Calculated properties

| Crystal | Symmetry | Case | Functional | Remark | Result |
|---|---|---|---|---|---|
| monoclinic ordered W₀.₅Mo₀.₅Ge₀.₇₅Si₁.₂₅ | Pm, monoclinic | - | DFT (PBE) | doubtful: the average over energy may be far from the value at the Fermi level itself, and can even change the other way | N(E) within ~0.4 eV of E_F 0.167 states/eV per atom |
| orthorhombic Ir2 Nb1 O8 Ru1 | Imm2, orthorhombic | +1.5% [100]/[010] shear strain | DFT (r2SCAN) | - | N(E) within ~0.4 eV of E_F 0.388 states/eV per atom |
| orthorhombic FeSb (iron monoantimonide) | Cmcm, orthorhombic | +1% (001) biaxial strain, out-of-plane dimension fixed | DFT (PBEsol) | - | N(E) within ~0.4 eV of E_F 0.854 states/eV per atom; highest spin magnetic moment among all atomic sites 1.521 μB; strain energy E_s 2.819 meV per atom; mean in-plane stress σ_∥ (positive = tensile) 2.670 GPa |
| tetragonal Al1 La3 O9 Ti2 | P4/mmm, tetragonal | at p = 16 GPa | DFT (LDA) | - | N(E) within ~0.4 eV of E_F 0.252 states/eV per atom |
| trigonal ordered Ta₀.₂₅Nb₀.₇₅Co₂ | P3m1, trigonal | ferromagnetic order | DFT (LDA) | - | N(E) within ~0.4 eV of E_F 1.470 states/eV per atom; spin polarization near E_F -2.51 %; highest spin magnetic moment among all atomic sites 0.220 μB |
| trigonal Al1 Ga4 N6 Sb1 | P3m1, trigonal | - | DFT (PBE) | doubtful | N(E) within ~0.4 eV of E_F 0.217 states/eV per atom |
| murdochite-type Ni₆MnO₈ | - | - | DFT (PBE) | not the ground state | N(E) within ~0.4 eV of E_F 0.479 states/eV per atom; spin polarization near E_F -12.94 %; highest spin magnetic moment among all atomic sites 2.739 μB |
| Mo3VSe4Te4 | Cm | +1% uniaxial strain along [100], other dimensions held | rev-vdW-DF2 | - | N(E) within ~0.4 eV of E_F 0.494 states/eV per atom; strain energy E_s 0.259 meV per atom; uniaxial stress (tension positive) 0.386 GPa |